Computed values

Task: estimate the r2SCAN meta-GGA result for a Fe5GeNi6(001) slab [No. 71] (15.7 Å thin film).
Answer: DOS within ~0.2 eV of E_F 0.597 states/eV per atom and maximum atom-resolved spin moment 3.284 μ_B

Q: What does HSE06 hybrid DFT give for the (10-10) surface of Mg5Zn [R32] (9.2 Å film)?
A: The DOS within ~0.2 eV of E_F is 0.377 states/eV per atom.

Q: What does DFT-LDA give for an Ir3Mn(11-20) slab [No. 187] (4.0 Å thin film)?
A: The DOS within ~0.2 eV of E_F is 1.410 states/eV per atom, the spin polarization around the Fermi energy is 1.74 % and the maximum atom-resolved spin moment is 2.205 μ_B.

Q: What does SCAN+rVV10 give for a (100)-oriented slab of AlGeSc (≈8-Å-thick layer with the outermost Al substituted by In, indices in the ordered crystal's lattice basis)?
A: The DOS within ~0.2 eV of E_F is 0.448 states/eV per atom.

Task: estimate the DFT (PBEsol) result for an Au2Ga2Sb(0001) slab [No. 194] (19.2 Å thin film) (remark: doubtful).
Answer: DOS within ~0.2 eV of E_F 0.274 states/eV per atom

Q: What does r2SCAN+SOC give for a MoTa3W2(100) slab [No. 10] (8.4 Å thin film)?
A: The DOS within ~0.2 eV of E_F is 0.884 states/eV per atom.

Q: What does r2SCAN meta-GGA give for a (001)-oriented slab of CuNb2 (~9 Å thick, outermost Nb replaced by Zr)?
A: The DOS within ~0.2 eV of E_F is 0.947 states/eV per atom.

Q: What does optB88-vdW give for Al3Ge2MnY3 [No. 189] (remark: not the ground state)?
A: The DOS within ~0.2 eV of E_F is 0.569 states/eV per atom, the spin polarization around the Fermi energy is -59.13 % and the maximum atom-resolved spin moment is 2.104 μ_B.

Q: What does DFT (PBEsol) give for an AgCo2Cu(100) slab [No. 139] (8.9 Å thin film) (remark: doubtful)?
A: The DOS within ~0.2 eV of E_F is 1.137 states/eV per atom and the spin polarization around the Fermi energy is -75.54 %.

Q: What does r2SCAN meta-GGA give for an AuPdScZn(110) slab [No. 216] (13.5 Å thin film)?
A: The DOS within ~0.2 eV of E_F is 0.500 states/eV per atom.

Task: estimate the r2SCAN+rVV10 result for an orthorhombic nickel diselenide(100) slab (7.3 Å thin film).
Answer: DOS within ~0.2 eV of E_F 0.798 states/eV per atom

Q: What does r2SCAN meta-GGA give for a HfNi2Ti(100) slab [No. 11] (9.5 Å thin film)?
A: The DOS within ~0.2 eV of E_F is 0.672 states/eV per atom.